DFT results

- S diffusion into the Si-terminated NiSi₂(111) surface, 2.0 S atoms/nm², from its most stable site on the surface to that up to 2.58 Å deep: r2SCAN+rVV10 + harmonic transition-state theory on rescaled rev-vdW-DF2 geometries and vibrations (remark: not checked against measurements; the saddle leads to a state with a displaced host atom) log10 of the rate constant in s⁻¹ (200 °C) -36.4, log10 of the rate constant in s⁻¹ (300 °C) -27.9, log10 of the rate constant in s⁻¹ (400 °C) -21.9